crystal  space group  method  max. atomic moment [Bohr magnetons]  saturation magnetic polarisation J_s [T]  energy of the lowest non-ferromagnetic order relative to the ferromagnetic state [meV per magnetic atom]
Rb4RhO4  No. 87  DFT (r2SCAN)  1.34  0.00  -8